Calculated properties

At the r2SCAN+U level, ZnGaCrO4 in Imma shows an E above hull of 4 meV per atom and a mass per unit volume of 5.76 g cm⁻³. According to r2SCAN, Ba1 Mg2 O7 Si2 in #15 has an εs of 9.2. According to r2SCAN, barium tellurate in #14 has an rms displacement of Ba along the a axis at 298 K of 0.090 Å, a b-axis RMS displacement of Ba at 298 K of 0.109 Å, an rms displacement of Ba along c at 298 K of 0.097 Å, an rms displacement of Te along the a axis at 298 K of 0.086 Å, a b-axis RMS displacement of Te at 298 K of 0.070 Å and an rms displacement of Te along c at 298 K of 0.084 Å. According to r2SCAN+SOC, n-type carriers in norsethite barium magnesium carbonate in #167 has a Seebeck coefficient at 600 K and a carrier concentration of 1e+18 cm⁻³ of -616 μV K⁻¹, a Seebeck coefficient at 600 K and a carrier concentration of 1e+19 cm⁻³ of -419 μV K⁻¹, a Seebeck coefficient at 600 K and a carrier concentration of 1e+20 cm⁻³ of -232 μV K⁻¹ and a Seebeck coefficient at 600 K and a carrier concentration of 1e+21 cm⁻³ of -84 μV K⁻¹. At the r2SCAN+SOC level, electrons in orthorhombic Sb2Se3 in Pnma (remark: The undoped crystal's own electrons and holes change the coefficient by 10 μV/K or more up to 10¹⁸ per cm³ at 900 K, and the second set's often at heavier doping and lower temperature too. Those values hang on the gap, and on giving electrons and holes the same relaxation time. r2SCAN usually makes a gap too narrow. HSE06 gives these bands a gap of 1.31 eV) shows a Seebeck coefficient at 600 K and a carrier concentration of 1e+18 cm⁻³ of -592 μV K⁻¹, a Seebeck coefficient at 600 K and a carrier concentration of 1e+19 cm⁻³ of -394 μV K⁻¹, a Seebeck coefficient at 600 K and a carrier concentration of 1e+20 cm⁻³ of -201 μV K⁻¹ and a Seebeck coefficient at 600 K and a carrier concentration of 1e+21 cm⁻³ of -55 μV K⁻¹. At the r2SCAN level, Bi1 Ca1 La1 O6 Sr1 in #7 shows a first-neighbor distance r(Bi–O) of 2.09 Å, a first-neighbor distance r(Ca–O) of 2.29 Å, a first-neighbor distance r(La–O) of 2.39 Å and a first-neighbor distance r(Sr–O) of 2.49 Å. At the r2SCAN level, CaAg2ZnF8 in P-1 shows a square root of the per-axis mean-square displacement (MSD) of Ag at 0 K of 0.040 Å, a square root of the per-axis mean-square displacement (MSD) of Ca at 0 K of 0.053 Å, a square root of the per-axis mean-square displacement (MSD) of Zn at 0 K of 0.044 Å and a square root of the per-axis mean-square displacement (MSD) of F at 0 K of 0.072 Å. According to r2SCAN+rVV10, C6H4CuN5 in P-1 has a phonon cut-off frequency ν_max of 3211 1/cm, a ⟨ωph⟩ of 979 1/cm, a first-moment Debye temperature of 1878 K, a largest gap in the phonon spectrum of 1516 1/cm, a zero-point vibrational energy of 182.0 meV per atom and a specific heat capacity at constant volume cV (T = 298 K) of 0.774 J/(g K). At the r2SCAN level, zirconium(IV) nitride in #227 shows a Frohlich constant for electrons of 0.816, a polaronic binding energy of a conduction electron of 61 meV, a polaron mass for electrons of 0.40 m₀, a hole Fröhlich coupling constant of 1.20, a binding energy of the hole polaron of 90 meV and a polaronic hole mass of 0.89 m₀. At the HSE06 level, Ba1 In2 Se2 Te2 in #66 shows a high-frequency relative permittivity of 6.39, a real part of the refractive index of 2.53, an optical birefringence of 0.471, a reflectivity below the band gap of 0.188 and an αel of 37.3 Å³ per formula unit. According to r2SCAN, Zn2TeS in Cm (at 300 K) has a percentage ratio of third-order to harmonic forces under classical thermal sampling of 21, a four-phonon percentage of the total scattering rate of heat-carrying phonons of 15 and a percentage of lattice thermal conductivity from wave-like tunnelling of 1. According to r2SCAN+U and HSE06, sidorenkite (sodium manganese carbonophosphate) has a wavenumber of the most intense infrared band of 1525 1/cm, a highest infrared intensity among the vibrational modes of 1146 km/mol, a total IR intensity of 6809 km/mol and a maximum polar-mode LO frequency ωLO of 1581 1/cm. According to HSE06+SOC, electrons in K2BaCr2O8 in R-3m has a Seebeck coefficient at 600 K and a carrier concentration of 1e+18 cm⁻³ of -792 μV K⁻¹, a Seebeck coefficient at 600 K and a carrier concentration of 1e+19 cm⁻³ of -594 μV K⁻¹, a Seebeck coefficient at 600 K and a carrier concentration of 1e+20 cm⁻³ of -396 μV K⁻¹ and a Seebeck coefficient at 600 K and a carrier concentration of 1e+21 cm⁻³ of -198 μV K⁻¹. At the r2SCAN+U level, Ca5 Mn1 O6 in #12 (at T = 300 K) shows a phonon thermal conductivity of 5.4 W/(m K), a phonon thermal conductivity of the isotopically pure crystal of 5.4 W/(m K), a lattice thermal conductivity at a grain size of 100 nm of 4.1 W/(m K), a lattice component of thermal diffusivity of 2.0 mm²/s, a heat capacity at constant volume (Cv) of 2.63 MJ/(m³ K) and a mode-heat-capacity-weighted average anharmonic linewidth as a percentage of frequency of 4.0. At the r2SCAN level, pyrite-type GeN2 (at T = 300 K) shows a phonon thermal conductivity of 77 W/(m K), a phonon thermal conductivity of the isotopically pure crystal of 86 W/(m K), a lattice thermal conductivity at a grain size of 100 nm of 24 W/(m K), a lattice component of thermal diffusivity of 27 mm²/s, a heat capacity at constant volume (Cv) of 2.90 MJ/(m³ K) and a mode-heat-capacity-weighted average anharmonic linewidth as a percentage of frequency of 0.49. At the r2SCAN+U level, Gd3MoO7 in P212121 (at 300 K) shows an intragranular κ_lat along the a axis (grain size 100 nm) of 1.2 W/(m K), a phonon thermal conductivity in the b direction inside one 100 nm grain of 1.7 W/(m K) and an intragrain lattice thermal conductivity along c for a grain size of 100 nm of 1.4 W/(m K). At the r2SCAN+SOC level, n-type carriers in rocksalt erbium antimonide (remark: The undoped crystal's own electrons and holes change the coefficient by 10 μV/K or more up to 10²⁰ per cm³ at 300 K, up to 10²¹ at 600 K and up to 10²¹ at 900 K, and the second set's often at heavier doping and lower temperature too. Those values hang on the overlap, and on giving electrons and holes the same relaxation time. r2SCAN can close a real gap. In the DFT code and without spin-orbit coupling, HSE06 gives these bands no gap) shows a (PF/τ)_max (300 K) of 1.4 ×10¹⁰ W/(m K² s), a (PF/τ)_max (600 K) of 5.4 ×10¹⁰ W/(m K² s) and a (PF/τ)_max (900 K) of 12 ×10¹⁰ W/(m K² s). At the r2SCAN level, SrGa2B2O7 in Cmcm shows an axial strain εa (%) at a volume strain of 1% of 0.28, a percent change in lattice parameter b per 1% change in volume of 0.21 and a Δc/c0 in percent at a ΔV/V0 of 1% of 0.51. At the r2SCAN level, Bi1 O8 V2 Y1 in #119 (remark: signs depend on the cell's orientation) shows a piezoelectric coefficient d15 of -3.3 pC/N and a piezoelectric coefficient d31 of 2.8 pC/N. According to r2SCAN+U+rVV10, CdI2-type vanadium diiodide (at T = 600 K) has an ω at 50% κph accumulation of 51 1/cm and an ω at 90% κph accumulation of 76 1/cm. According to HSE06+SOC, hole carriers in Ba2 Mg1 O3 in #15 has a Seebeck coefficient at 900 K and a carrier concentration of 1e+18 cm⁻³ of 850 μV K⁻¹, a Seebeck coefficient at 900 K and a carrier concentration of 1e+19 cm⁻³ of 651 μV K⁻¹, a Seebeck coefficient at 900 K and a carrier concentration of 1e+20 cm⁻³ of 453 μV K⁻¹ and a Seebeck coefficient at 900 K and a carrier concentration of 1e+21 cm⁻³ of 259 μV K⁻¹. At the r2SCAN+SOC level, holes in CsAgCl2 in Cmcm shows a (PF/τ)_max (300 K) of 20 ×10¹⁰ W/(m K² s), a (PF/τ)_max (600 K) of 38 ×10¹⁰ W/(m K² s) and a (PF/τ)_max (900 K) of 50 ×10¹⁰ W/(m K² s). According to r2SCAN and r2SCAN+rVV10, Ba2OS in Pmn21 has a maximum polar-mode LO frequency ωLO of 356 1/cm. At the r2SCAN+rVV10 level, ZrSe2 in P63mc shows a calculated energy gap of the non-polar reference of 0.62 eV.